DFT results

Task: estimate the r²SCAN result for grain boundary diffusion of Ru along the Σ7 (321)[$\bar{1}$11] symmetric tilt boundary in fcc Rh (remark: this method missed its lab check; may depend on the cell's width; not relaxed in its magnetic state).
Answer: minimum activation energy over directions, referenced to bulk diffusion -1.86 eV and Q$_{gb}$,min − Q$_{bulk}$ + E$_{seg}$ -1.91 eV

Task: estimate the r²SCAN result for a near-interface V_O–Cl defect at Al$_2$O$_3$ on the cation-terminated In$_{0.5}$Ga$_{0.5}$As(001) surface (0.1 Å into the In$_{0.5}$Ga$_{0.5}$As from interface 1, its upper cation-terminated (001) face against Al$_2$O$_3$) (remark: one site in one model; includes a wider rearrangement of the stack; not checked against measurements).
Answer: defect passivation energy with a reservoir of Cl$_2$ molecules and a mid-gap Fermi level in In$_{0.5}$Ga$_{0.5}$As (negative for an exothermic reaction) -1.39 eV and passivation energy ΔE$_{pass}$ with HCl as precursor and 1/2 H$_2$ as by-product (negative = exothermic), E$_F$ at midgap of In$_{0.5}$Ga$_{0.5}$As -0.42 eV